DFT results

Compound	Space group	Method	Bulk modulus K [GPa]
AlCu2Zr2	No. 65	r²SCAN	120
VTiI6	No. 162	r²SCAN	8
Ti2Mn3Li4O10	No. 2	r²SCAN+U	100
Sn16Cd15FeAs24P8	No. 1	r²SCAN+rVV10	60
Ca6Co3RhO12	R-3	r²SCAN+U	133
rubidium hexafluoroarsenate	No. 148	r²SCAN+rVV10	24
BiPdBa	No. 62	r²SCAN	48
Ni5B3	No. 63	r²SCAN	230
KSrTa2O6	P4/mmm	GGA-PBEsol	202
Ga7Li2	No. 8	r²SCAN+rVV10	56
AuCu3-type In3Y	No. 221	GGA-PBEsol	63
CoFe6Ge	No. 160	r²SCAN	168
GaLuO3	No. 185	r²SCAN	185
GaCu	No. 62	r²SCAN	109
Cu2Pd5Sb	No. 139	r²SCAN	168
V3Ga2O8	No. 15	r²SCAN+U	169